## indium aluminum gallium selenide In₃AlGa₂Se₆, nanosheet
PBEsol results
mean nearest-neighbor separation: 2.543 Å
distance between the outermost atomic planes: 5.102 Å
cell length a: 6.685 Å
average distance from Ga to its 4 nearest neighbors: 2.536 Å
average distance from Al to its 4 nearest neighbors: 2.511 Å

## hafnium zirconium sulfide HfZrS₄ (P2/m), nanosheet, 2-layer-thick film
PBE+D3(BJ) results
mean nearest-neighbor separation: 2.541 Å
distance between the outermost atomic planes: 8.688 Å
average interlayer distance d: 5.767 Å

## Ni₃Fe intermetallic (I4/mmm), (100) surface plane, 7.1-Å-thick slab
PBE results
mean nearest-neighbor separation: 2.447 Å
geometric slab thickness excluding atomic radii: 5.224 Å
shortest interatomic distance: 2.439 Å

## CaBi₂ intermetallic (Cmcm), (001) surface plane, 6.8-Å-thick slab
r2SCAN results
mean nearest-neighbor separation: 3.236 Å
geometric slab thickness excluding atomic radii: 4.759 Å
shortest interatomic distance: 3.039 Å

## MnFeSeTe (Pmm2), nanosheet, 3-layer-thick film
PBE+D3(BJ) results
mean nearest-neighbor separation: 2.433 Å
distance between the outermost atomic planes: 15.48 Å
average interlayer distance d: 6.024 Å

## tetragonal scheelite BiVO₄
PBE results
mean nearest-neighbor separation: 1.859 Å
cell length a: 5.171 Å
c-axis lattice parameter: 11.77 Å
average distance from Bi to its 8 nearest neighbors: 2.479 Å
measured: a = 5.147, c = 11.722 Å (tetragonal scheelite type)

## Cu₂NI (C2), (100) surface plane, 4.7-Å-thick slab
PBEsol results
mean nearest-neighbor separation: 1.925 Å
geometric slab thickness excluding atomic radii: 4.736 Å
shortest interatomic distance: 1.761 Å

## iridium nickel germanide IrNiGe₂ (P2₁/m), (010) surface plane, 5.4-Å-thick slab
PBEsol results
mean nearest-neighbor separation: 2.377 Å
geometric slab thickness excluding atomic radii: 3.557 Å
shortest interatomic distance: 2.334 Å

## PtCoO₂ delafossite, (11-20) surface plane, 4.2-Å-thick slab
r2SCAN results
mean nearest-neighbor separation: 1.883 Å
geometric slab thickness excluding atomic radii: 2.815 Å
shortest interatomic distance: 1.849 Å

## hexagonal close-packed Ir, (11-20) surface plane, 5.5-Å-thick slab
PBE results
mean nearest-neighbor separation: 2.625 Å
geometric slab thickness excluding atomic radii: 3.840 Å
shortest interatomic distance: 2.625 Å

## AuCuSn₂ intermetallic, (10-10)-oriented film, about 7 Å thick, with bismuth in place of the outermost tin
PBEsol results
mean nearest-neighbor separation: 2.638 Å
distance between the outermost atomic planes: 6.209 Å
nearest-neighbour separation between a substitutional atom and the host film: 2.759 Å

## Ba2ZnO3 (C2/c), (001) surface, 12.4 Å film
PBEsol results
mean nearest-neighbor separation: 2.157 Å
geometric slab thickness excluding atomic radii: 11.23 Å
shortest interatomic distance: 1.918 Å

## CeRuPO (P4/nmm), (100) surface plane, 4.0-Å-thick slab
PBEsol results
mean nearest-neighbor separation: 2.216 Å
geometric slab thickness excluding atomic radii: 2.503 Å
shortest interatomic distance: 2.205 Å

## ScGaN2 (Fd-3m), (001) surface, 4.4 Å film
PBEsol results
mean nearest-neighbor separation: 2.110 Å
geometric slab thickness excluding atomic radii: 2.264 Å
shortest interatomic distance: 2.080 Å

## tantalum niobium tungsten carbide Ta₂Nb₃WC₆ (C2/m), (100) surface plane, 14.1-Å-thick slab
PBEsol results
mean nearest-neighbor separation: 2.161 Å
geometric slab thickness excluding atomic radii: 12.63 Å
shortest interatomic distance: 2.075 Å

## CuAu-type MgIn, (101) surface plane, 13.1-Å-thick slab
PBE results
mean nearest-neighbor separation: 3.173 Å
geometric slab thickness excluding atomic radii: 10.59 Å
shortest interatomic distance: 3.160 Å

## Al₂SeS (P6₃mc), nanosheet, 2-layer-thick film
PBE+D3(BJ) results
mean nearest-neighbor separation: 2.383 Å
distance between the outermost atomic planes: 12.84 Å
average interlayer distance d: 8.027 Å

## TaSiC₂ (R3m), (11-20) surface plane, 6.4-Å-thick slab
PBE results
mean nearest-neighbor separation: 1.894 Å
geometric slab thickness excluding atomic radii: 4.884 Å
shortest interatomic distance: 1.800 Å

## thortveitite-type Mg2As2O7 (C2/m), (110) surface, 5.1 Å film
PBEsol results
mean nearest-neighbor separation: 1.757 Å
geometric slab thickness excluding atomic radii: 4.267 Å
shortest interatomic distance: 1.687 Å

## Cu₃Al intermetallic (Pmmn), (100) surface plane, 8.5-Å-thick slab
PBE results
mean nearest-neighbor separation: 2.577 Å
geometric slab thickness excluding atomic radii: 6.504 Å
shortest interatomic distance: 2.567 Å

## hafnium tungsten oxide HfWO₄ (Cmmm), (010) surface plane, 3.5-Å-thick slab
PBEsol results
mean nearest-neighbor separation: 1.984 Å
geometric slab thickness excluding atomic radii: 2.451 Å
shortest interatomic distance: 1.946 Å

## vanadium oxide VO₂ (Pnma), (001) surface plane, 16.8-Å-thick slab
PBEsol results
mean nearest-neighbor separation: 1.799 Å
geometric slab thickness excluding atomic radii: 15.37 Å
shortest interatomic distance: 1.752 Å

## tin copper oxide SnCuO₂ (P4mm), nanosheet, layer number N = 1
PBE+D3(BJ) results
mean nearest-neighbor separation: 2.019 Å
distance between the outermost atomic planes: 1.550 Å
cell length a: 3.817 Å

## L10 NiFe (P4/mmm), (110) surface, 5.2 Å film
PBEsol results
mean nearest-neighbor separation: 2.439 Å
geometric slab thickness excluding atomic radii: 3.455 Å
shortest interatomic distance: 2.428 Å